r2SCAN run on Zr6CuBi2 in P-62m finished: V/N = 22.4 Å^3/atom
r2SCAN run on SrNpF5 in Cc finished: V/N = 13.7 Å^3/atom
PBEsol run on NaLaO2 in Pmmn finished: V/N = 15.9 Å^3/atom
r2SCAN run on Ag2VO2(AsO4) in P-1 finished: V/N = 13.1 Å^3/atom